First-principles data

Ga<sub>7</sub>Pt<sub>2</sub>Sc in #139, ε<sub>biax</sub> = +1.2% in the (110) plane | r²SCAN | a-axis lattice constant: 4.204 angstrom | cell length c: 19.77 angstrom | D<sub>calc</sub>: 8.774 g/cm³ | avg. NN distance r<sub>NN</sub>: 2.614 angstrom | shortest Pt–neighbor distance in the first coordination shell: 2.517 angstrom | first-shell Pt bond distance (max.): 2.619 angstrom
AgScCa<sub>2</sub>S<sub>4</sub> in #10, -1.2% uniaxial strain parallel to [100] | HSE06 | a-axis lattice constant: 6.596 angstrom | lattice constant b: 3.930 angstrom | cell length c: 6.867 angstrom | D<sub>calc</sub>: 3.569 g/cm³ | avg. NN distance r<sub>NN</sub>: 2.684 angstrom | shortest Ca–neighbor distance in the first coordination shell: 2.726 angstrom
PbV<sub>3</sub>C in #63, under 4 GPa pressure | r²SCAN | a-axis lattice constant: 3.106 angstrom | lattice constant b: 11.40 angstrom | cell length c: 7.867 angstrom | D<sub>calc</sub>: 8.873 g/cm³ | avg. NN distance r<sub>NN</sub>: 2.165 angstrom | shortest C–neighbor distance in the first coordination shell: 1.990 angstrom
CuAgSbO3 in Pc, at 5 GPa | HSE06 | a-axis lattice constant: 5.999 angstrom | lattice constant b: 5.716 angstrom | cell length c: 10.32 angstrom | D<sub>calc</sub>: 7.395 g/cm³ | avg. NN distance r<sub>NN</sub>: 1.987 angstrom | shortest Sb–neighbor distance in the first coordination shell: 1.916 angstrom
CCl<sub>2</sub>F<sub>3</sub>I in #64, -2.4% uniaxial strain parallel to [001] | r2SCAN+D3(BJ) | a-axis lattice constant: 6.964 angstrom | lattice constant b: 8.060 angstrom | cell length c: 20.83 angstrom | D<sub>calc</sub>: 3.032 g/cm³ | avg. NN distance r<sub>NN</sub>: 1.783 angstrom | shortest F–neighbor distance in the first coordination shell: 1.311 angstrom
Ca<sub>4</sub>Sr<sub>2</sub>SeTe<sub>5</sub> in #12, +1% uniaxial strain parallel to [010] | HSE06 | a-axis lattice constant: 7.844 angstrom | lattice constant b: 13.76 angstrom | cell length c: 7.839 angstrom | D<sub>calc</sub>: 4.387 g/cm³ | avg. NN distance r<sub>NN</sub>: 3.146 angstrom | shortest Te–neighbor distance in the first coordination shell: 3.173 angstrom
Pb2Si5C4Ge3 in R3m, at 1 GPa | r²SCAN | a-axis lattice constant: 3.221 angstrom | cell length c: 79.29 angstrom | D<sub>calc</sub>: 5.739 g/cm³ | avg. NN distance r<sub>NN</sub>: 2.113 angstrom | mean radius of the first coordination shell around the lead site: 2.257 angstrom
rhombohedral perovskite CuLaO<sub>3</sub>, ε<sub>biax</sub> = +1% in the (0001) plane | r²SCAN | a-axis lattice constant: 5.548 angstrom | cell length c: 13.06 angstrom | D<sub>calc</sub>: 7.166 g/cm³ | avg. NN distance r<sub>NN</sub>: 2.062 angstrom | shortest La–neighbor distance in the first coordination shell: 2.474 angstrom | first-shell La bond distance (max.): 2.719 angstrom [measured: unstrained CuLaO3 (trigonal, R-3c): a = 5.499, c = 13.217 Å]
Y3Ir in Cmcm | r²SCAN | a-axis lattice constant: 3.897 angstrom | lattice constant b: 12.23 angstrom | cell length c: 9.129 angstrom | D<sub>calc</sub>: 7.006 g/cm³ | avg. NN distance r<sub>NN</sub>: 2.871 angstrom | shortest Y–neighbor distance in the first coordination shell: 2.835 angstrom
C2I4O2Pt2 in C2/c, -0.8% biaxial strain in the (010) plane | r2SCAN+D3(BJ) | a-axis lattice constant: 10.58 angstrom | lattice constant b: 9.052 angstrom | cell length c: 12.92 angstrom | D<sub>calc</sub>: 5.517 g/cm³ | avg. NN distance r<sub>NN</sub>: 1.879 angstrom | shortest O–neighbor distance in the first coordination shell: 1.137 angstrom
ZrHf<sub>2</sub>N<sub>2</sub> in #160, under 10 GPa pressure | r²SCAN | a-axis lattice constant: 3.174 angstrom | cell length c: 23.11 angstrom | D<sub>calc</sub>: 11.76 g/cm³ | avg. NN distance r<sub>NN</sub>: 2.241 angstrom | shortest Zr–neighbor distance in the first coordination shell: 2.297 angstrom | first-shell Zr bond distance (max.): 2.297 angstrom
Zn<sub>3</sub>Mn<sub>2</sub>Zr in #123, ε<sub>biax</sub> = -3% in the (001) plane | r²SCAN | a-axis lattice constant: 3.025 angstrom | cell length c: 10.07 angstrom | D<sub>calc</sub>: 7.154 g/cm³ | avg. NN distance r<sub>NN</sub>: 2.679 angstrom | shortest Zn–neighbor distance in the first coordination shell: 2.629 angstrom | perpendicular strain ε<sub>⊥</sub> along the (001) normal: 4.515 %
Zr2WTi2C5 in R-3m, at 16 GPa | r²SCAN | a-axis lattice constant: 3.115 angstrom | cell length c: 76.40 angstrom | D<sub>calc</sub>: 8.101 g/cm³ | avg. NN distance r<sub>NN</sub>: 2.180 angstrom | shortest W–neighbor distance in the first coordination shell: 2.160 angstrom | first-shell W bond distance (max.): 2.168 angstrom
NiAs-type BaO in #194 | HSE06 | a-axis lattice constant: 3.781 angstrom | cell length c: 6.593 angstrom | D<sub>calc</sub>: 6.239 g/cm³ | avg. NN distance r<sub>NN</sub>: 2.735 angstrom | shortest Ba–neighbor distance in the first coordination shell: 2.735 angstrom | first-shell Ba bond distance (max.): 2.735 angstrom [measured: BaO (rock salt, Fm-3m): density 5.992 g/cm³ (298 K, X-ray density)]
Cr<sub>2</sub>MoC in #63, +0.75% uniaxial strain parallel to [100] | r²SCAN | a-axis lattice constant: 2.952 angstrom | lattice constant b: 8.511 angstrom | cell length c: 6.689 angstrom | D<sub>calc</sub>: 8.378 g/cm³ | avg. NN distance r<sub>NN</sub>: 2.135 angstrom | shortest Mo–neighbor distance in the first coordination shell: 2.292 angstrom
SnNi<sub>3</sub>Pt<sub>4</sub> in #139, NM calculation | PBEsol | a-axis lattice constant: 3.886 angstrom | cell length c: 14.66 angstrom | D<sub>calc</sub>: 16.12 g/cm³ | avg. NN distance r<sub>NN</sub>: 2.629 angstrom